DFT results

Q: What does HSE06 give for oxygen vacancy (V_O) close to the interface between amorphous Al2O3 and amorphous SiO2 (6.1 Å into the amorphous SiO2 from interface 1, total charge 0, reaction: among the atoms of Si-Si + a free H atom, a step that forms Si-H) (remark: one path at one site in one model; a more direct path may be much lower; not checked against measurements)?
A: The energy of the transition state relative to the neutral site alone and a free H atom is 0.08 eV.